Calculated properties

[PBEsol] α-cristobalite SiO2(101) with 4.9 single silanols per nm², band of the O-C stretch of CH3 bonded to O (one mode per cell) at the reacting site after the step O-H* + SiMe3(OMe) → O-SiMe2(OMe)* + CH4, 1.6 nm² cell (remark: not checked against measurements; the product may have lower forms): IR band intensity per simulation cell (electric field along the surface normal) = 63 km/mol
[rev-vdW-DF2//r2SCAN+rVV10] TiO2(110) (rutile, chlorinated, terminal Cl: 2.6 nm⁻², bridging Cl: 2.6 nm⁻²), etch step *TiCl + HF(g) → *TiCl-F + H (on 1 O) (HF splitting its H-F bond), 1.15 nm² cell (remark: not checked against measurements; includes the strain of a crowded layer; other bonds change too; sensitive to the slab's thickness; the product isn't quite the equation's): reaction energy with the separated reactants as the zero of energy = -1.06 eV
[HSE06] O_i near the a-ZrO2/a-SiO2 interface, 0.8 Å into the amorphous ZrO2 from interface 1, bonded to 2 O at charge +2, bonded to 3 Zr at charge -2 (remark: one site in one model; its depth differs with its charge): net spin moment, q = +1 = 1 μB, length of the shortest bond formed by the O atom, with O, in the +1 charge state = 1.309 Å, IAO charge of the O atom, charge state +1 = -0.09 e, largest atomic Hirshfeld spin population, on O, charge state +1 = 0.65 μB
[rev-vdW-DF2] 5-layer stack of InSe in AbbA BccB CaaC AbbA CaaC stacking, sites lettered from the bottom, anions in capitals (remark: not checked against measurements): lattice constant a (taken from the isolated layer and kept fixed) = 4.035 Å, electrostatic potential jump from the vacuum below to the vacuum above = -9.7 mV, out-of-plane 2D polarisation (positive upwards) = -0.086 pC/m
[B3LYP-D4/C-PCM] HF-assisted Si(OH)3-NHSiH3 + H2O reaction (aqueous Si–N cleavage, silicon nitride cluster model), 3 further explicit waters, etchant at 1 mol/L, associative path (remark: this method missed its lab check; another of the molecules may react from a side branch more easily; ωB97M-V's Si-N barriers are far below those from measured etch rates): ΔG(lower → upper point) at T = 25 °C using the barrier-determining pair from ωB97M-V = 49.8 kJ mol⁻¹
[LAK on r2SCAN geometries] In2O3 with an amorphous structure, O atom (bonded to 3 In at 2.06 to 2.16 Å), defect-free, quenched sample 5 (remark: such values missed their lab check; a learned potential made the glass): ¹⁷O quadrupolar coupling constant C_Q = 4.39 MHz
[r2SCAN with HSE06 band edges] fluorite cerium(IV) oxide, Sr on the Ce site (Sr_Ce) (remark: r2SCAN misplaces the host's 4f levels; a charge may not be stable; the host's gap may be too narrow; the carriers probably lie mostly on the host's atoms): E(2+/0) - E_VBM = 0.76 eV, E_CBM - E(2+/0) = 2.87 eV, E(0/2-) - E_VBM = 0.98 eV, E_CBM - E(0/2-) = 2.65 eV
[RPBE] Pd2 cluster adsorbed on the bare (100) surface of distorted cubic TaN, lowest form found, unreacted with the surface (remark: the same calculation in r2SCAN+rVV10 missed its lab check; this method wrongly makes the bulk metal magnetic; a soft, vacancy-free slab, unlike the real crystal): E/atom above the bulk metal = 0.50 eV
[G0W0@ωB97X-D3(BJ)//ωB97X-D3(BJ)] gaseous NHCl2, name: dichloroamine: electron binding energy of occupied level 1, numbered downward from the highest with degenerate levels taken together = 10.5 eV, electron binding energy of occupied level 2, numbered downward from the highest with degenerate levels taken together = 11.9 eV, electron binding energy of occupied level 3, numbered downward from the highest with degenerate levels taken together = 12.6 eV, electron binding energy of occupied level 4, numbered downward from the highest with degenerate levels taken together = 15.0 eV, electron binding energy of occupied level 5, numbered downward from the highest with degenerate levels taken together = 16.4 eV, electron binding energy of occupied level 6, numbered downward from the highest with degenerate levels taken together = 17.7 eV
[r2SCAN ΔSCF on r2SCAN+rVV10 geometries] chlorine-passivated Si(100)-2×1 surface with a single Cl on every dimer atom, S atom (in Cl2S, which has no bond to the surface; bonded to 2 Cl) of reacted SOCl2 (split into Cl2S (with no bond to the surface) and O (on Si)), coverage 0.85 per nm² (remark: not checked against measurements; other products may be lower): S 2p3/2 CLS, initial-state component, relative to S bonded to O and 2 Cl in SOCl2(g) = -2.64 eV
[PBEsol] InP(110) (bare), band of the antisymmetric deformation of CH3 bonded to Si (mixed with the antisymmetric deformation of CH3 bonded to N; 7 modes per cell) at the reacting site after the step SiMe3(NMe2) → SiMe3* + NMe2*, 1.5 nm² cell (remark: not checked against measurements; the product may have lower forms): IR band intensity per simulation cell (electric field along the surface normal) = 4.8 km/mol
[DLPNO-CCSD(T)/CBS//B3LYP-D4 plus ωB97M-V/SMD solvation with no outer waters] the aqueous equilibrium [CuBr(H2O)3] + Br⁻ ⇌ [CuBr2]⁻ + 3 H2O (remark: the same calculation in ωB97M-V/SMD missed its lab check; the method's mean absolute error on like measurements is 9.5 log units): log10 of the association constant at 25 °C = 15.9
[binary-encounter-Bethe (BEB) theory on G0W0 levels//ωB97X-D3(BJ)] gaseous (SiH3)2O, name: disiloxane (remark: not checked against measurements): electron energy at the ionization cross section maximum = 70 eV
[PBEsol] diffusive transport of titanium along the Σ3[1-10](111) symmetric tilt GB in rhodium (fcc) (remark: the same calculation in r2SCAN missed its lab check): E_a along [1-10], with any defect formation energy included = 3.63 eV, E_a along [11-2], with any defect formation energy included = 3.63 eV, activation energy difference relative to bulk diffusion, along the easiest direction = -0.44 eV, effective boundary activation energy with segregation, Q_gb + E_seg, minus the bulk activation energy (lowest-Q direction) = -0.54 eV
[LC-ωPBE-D3(BJ)/SMD//B3LYP-D4] the aqueous oxidation of the Si-H bond of SiH(SiH3)2-H (a cluster model of silicon) by H2O2, 1 further explicit water, etchant at 1 mol/L, multistep oxidation (remark: this method missed its lab check; the change with temperature is unreliable): log₁₀(k_TST/s⁻¹) per bond (80 °C, [etchant] = 1 M) = -14.2
[r2SCAN-D4/SMD//B3LYP-D4] aqueous cleavage of the Si-N bond of SiCl(OH)2-NHSiH3 (a cluster model of nitride with leftover Cl) by H3PO4 with H3O⁺, 3 further explicit waters, etchant at 1 mol/L, its parts already together, associative path (remark: this method missed its lab check): ΔG(separated reactants → reactant complex) at 25 °C = 23.8 kJ mol⁻¹, G(TS1) − G(separated reactants) for Si–O formation at 25 °C = 37.9 kJ mol⁻¹, Gibbs free energy of the intermediate (adduct) relative to the separated reactants at 25 °C = 4.5 kJ mol⁻¹, ΔG of TS2 vs. separated reactants (Si–N cleavage, 25 °C) = 26.8 kJ mol⁻¹, G(product complex) − G(separated reactants) at 25 °C = -36.0 kJ mol⁻¹
[rev-vdW-DF2] SiHCl3(ads) → SiCl3(ads) + H(ads) over Cp-precovered (1.9 per nm²) Ni/Si-terminated NiSi(111), 1.54 nm² cell (remark: the saddle is mainly another motion than the bond's breaking): length of the breaking Si-H bond in the transition state = 1.55 Å, absolute value of the transition-state imaginary frequency, frozen slab = 79 cm-1, total net Bader charge of the adsorbed species in the TS geometry = -0.13 e, zero-point vibrational energy correction to the forward reaction barrier = -0.02 eV
[HSE06 + transition-state theory with r2SCAN prefactors] H interstitial in amorphous In-Ga-Zn-O (In:Ga:Zn = 2:1:2), mean over samples (remark: a learned potential made the glass; the activation energy is too high, to judge by measurements): log10 of the defect diffusion coefficient in cm²/s at 100 °C, with the Fermi level at the CBM and trapping at charge -1 = -18.0
[PBEsol on HSE06 geometries] monoclinic HfO2(001) on amorphous SiO2, O vacancy (charge -1; spin moment 1 μB; 0.6 Å into the amorphous SiO2 from the interface; nearest its centre are Si at 1.3 Å, Hf at 2.0 Å and O at 2.3 Å) in a stack (remark: atoms' shifts narrowly missed their lab check; one small model of the interface): change in O 1s binding energy on introducing the defect (initial-state model, single atom, higher in value of 2 kinds of site 3.1 Å from the defect centre) = -0.24 eV, initial-state contribution to the defect-induced Si 2p binding-energy shift of an atom 3.3 Å from the defect's center = -0.30 eV, initial-state contribution to the defect-induced Hf 4f binding-energy shift of an atom 3.4 Å from the defect's center = -0.43 eV, defect-induced Si 2p XPS binding energy shift in the initial-state approximation for the one atom of the lower-valued of 2 types located 3.5 Å from the center of the defect = -0.43 eV, change in Si 2p binding energy on introducing the defect (initial-state model, single atom, higher in value of 2 kinds of site 3.5 Å from the defect centre) = -0.36 eV
[RPBE//rev-vdW-DF2] SiH(CH3)3(ads) → Si(CH3)3(ads) + H(ads) on Mo(110) at a Si precoverage of 10.7 nm⁻², 1.12 nm² cell (remark: the clean surface's value is doubtful): transition-state energy relative to that on the clean surface, both referenced to the gas phase = -0.23 eV
[r2SCAN] F at the Σ5 (310)[001] symmetric tilt grain boundary in fcc Al, substituting for Al, 0.99 solute atoms per nm²: minimum F-Al distance = 1.82 Å, additional expansion perpendicular to the boundary plane vs. the clean boundary = -0.01 Å
[PBEsol on HSE06 geometries] β-gallia, Mg–Zn defect pair (Mg_Ga–Zn_Ga), charge 0, spin 1, on the Ga site with 4 O at a mean 1.84 Å and the Ga site with 6 O at a mean 2.00 Å, about C1 symmetry, nucleus: Mg with 6 O at 2.01 to 2.13 Å, part of the defect, 2.07 Å from the atom with the most spin (remark: the ground state is unsure): ²⁵Mg NQCC = -3.31 MHz, integrated spin magnetization in the atom's Voronoi volume = -0.003 electrons
[HSE06] alpha-aluminium oxide (space group R-3c, #167), Hf–vacancy defect pair (Hf_Al–v_Al), charge 0, spin 1, about C1 symmetry, nucleus: O with 4 Al at 1.85 to 2.08 Å, 2.29 Å from the atom with the most spin: p contribution to the site's PAW-sphere spin magnetisation = 0.121 electrons
[RPBE on r2SCAN geometries] Sn atom occupying an Ta site in amorphous Ta40W35Si25, mean over sites (remark: not checked against measurements; a learned potential made the glass; only 2 sites gave a value): E_sub (vs. bulk Sn and bulk Ta) = 1.92 eV